Calculated properties

compound & space group & system & functional & remark & result \\
\hline
amorphous Al$_2$O$_3$/amorphous In$_3$GaZn$_2$O$_8$ heterostructure & - & O atom (bonded to 2 Al at 1.77 to 1.87 Å and 1 In at 2.16 Å; 2.4 Å from the defect's centre; 0.6 Å into the amorphous Al2O3 from the interface) at an O vacancy (charge 0; 0.4 Å into the amorphous Al2O3 from the interface) in a stack & PBEsol ΔSCF on HSE06 geometries & atoms' shifts narrowly missed their lab check; one small model of the interface & core-level O 1s binding-energy shift (relative to the mean line inside the amorphous Al2O3 without the defect) -0.08 eV; initial-state part of the O 1s shift (relative to the mean line inside the amorphous Al2O3 without the defect) 0.70 eV; final-state (screening) part of the O 1s shift (relative to the mean line inside the amorphous Al2O3 without the defect) -0.78 eV \\
aqueous conversion of [Cd(C6H5O7)(OH)(H2O)]²⁻ (roughly trigonal bipyramidal, singlet, ligand bound by 1 alcohol OH and 2 carboxyl O, protonated at coordinated alcohol O) to [Cd(C6H5O7)(OH)(H2O)2]²⁻ (trigonal bipyramidal, singlet, ligand bound by 1 alcohol OH and 1 carboxyl O, protonated at coordinated alcohol O) & - & balanced by liquid water; ligand, in any protonation state: citrate & ωB97M-V/SMD//B3LYP-D4 with no outer waters & not checked against measurements & standard Gibbs energy change at 25 °C 19.2 kJ/mol \\
hydroxylated alpha-phase Al$_2$O$_3$ (0001) with 15.3 × 10¹⁴ bridging OH groups per cm² & - & C atom (in a molecule with no bond to the surface; bonded to 3 H and C; one of 4 alike) of intact adsorbed Si(OEt)4, coverage 0.73 × 10¹⁴ cm⁻² & r2SCAN on r2SCAN+rVV10 geometries & - & Bader charge of C (ground state) 0.01 e; Bader charge of C (with the core hole, counting its charge) -1.11 e; adsorbate's gain of Bader electrons with the core hole (which overstates the charge transfer) 0.05; range of the initial-state C 1s shifts over the like atoms (highest less lowest) 0.56 eV \\
germanium (100)-(2×1) surface with one SH group and one hydrogen atom per dimer and the groups lined up on one side of the row & - & band of the rock of CH3 bonded to N (mixed with the antisymmetric deformation of CH3 bonded to N; the highest in wavenumber of 3 such; 3 modes per cell) at the reacting site after the step S-H* + Hf(NMe2)4 → S-Hf(NMe2)3* + HNMe2, A$_{cell}$ = 1.3 nm² & r2SCAN+rVV10 & the product may have lower forms & harmonic wavenumber (intensity-weighted mean) 1284 cm-1 \\
Al3Sc & Pm-3m & randomly placed Zr atoms on Sc sites, 12.0 per 100 lattice sites, or 48% of the Sc sites & r2SCAN on PBEsol geometries & - & rough share of the projected density of states at the Fermi level (on Sc) 34 %; rough share of the projected density of states at the Fermi level (on Al) 33 %; rough share of the projected density of states at the Fermi level (on Zr) 33 % \\
clean β-Ga$_2$O$_3$(010) slab & - & B atom (in B2H5; bonded to 4 H and B) of reacted B2H6 (split into B2H5 (on O) and H (on Ga)), coverage 0.73 × 10¹⁴ cm⁻² & r2SCAN on r2SCAN+rVV10 geometries & the surface is metastable, as it has a lower form; other products may be lower & Bader charge of B (ground state) 1.78 e; Bader charge of B (with the core hole, counting its charge) -0.19 e; adsorbate's gain of Bader electrons with the core hole (which overstates the charge transfer) 0.19 \\
amorphous In-Ga-Zn-O (In:Ga:Zn = 4:1:1) & - & O atom (bonded to 3 In; 2.78 Å from the defect) at an O vacancy holding one H (charge +1; as H on metal; the missing O was bonded to 4 In; nearest metals In at 2.1 Å, In at 2.3 Å, In at 2.5 Å, In at 2.6 Å and Ga at 3.3 Å) & LAK on r2SCAN geometries & such values missed their lab check; a learned potential made the glass & quadrupole coupling C_Q of ¹⁷O 5.32 MHz \\
extra Co atom in amorphous SiOₓ with x = 1.5 & - & q = -1, midgap Fermi level, mean over the most stable site in each supercell & PBEsol on r2SCAN geometries & not checked against measurements; the glass is a bond-switching model & solution energy (against bulk Co) 1.96 eV; solution energy (against a free Co atom) -3.86 eV \\
Ru & P6$_3$/mmc & cleavage fracture on a (0001) plane decorated with Zn_Ru substitutional defects, Zn areal density 3.95 nm⁻², i.e. 1 per 4 in-plane primitive cells, uncharged cell, interlayer spacing 2.13 Å at the cut & RPBE on rescaled r2SCAN geometries & not checked against measurements; may be of another magnetic state & relaxed work of separation (both faces together) 4.09 J/m² \\
a-GaZnO (Ga:Zn = 2:1) & - & O atom (bonded to 2 Ga and 1 Zn at 1.81 to 1.97 Å), defect-free quenched configuration #7 & DFT-r2SCAN & such values missed their lab check; a learned potential made the glass & quadrupole coupling C_Q of ¹⁷O 5.80 MHz; field-gradient asymmetry η 0.40 \\
aminated monoclinic HfO2(001), with 3.8 bridging NH2 and 3.8 bridging OH per nm² & - & reaction N-H* + SiH3(NiPr2) → N-SiH3* + HNiPr2 (first ligand exchange), 1.06 nm² cell & RPBE//r2SCAN+rVV10 & not checked against measurements & adsorption energy before reaction (negative if bound) 0.41 eV; reaction energy (from the separated reactants to the separated products) 1.21 eV; reaction energy (from the separated reactants to the separated products, at the best site found) 0.00 eV; reaction energy (from the separated reactants to the adsorbed products, before desorption) 1.48 eV; desorption energy of the gaseous product -0.26 eV \\
acetylacetone (enol) adsorbed on GaN(10-10), with one OH on each top Ga and one H on each top N & - & molecularly adsorbed at 1.01 per nm² & rev-vdW-DF2//r2SCAN+rVV10 & not checked against measurements & adsorption energy (negative if bound) -0.62 eV \\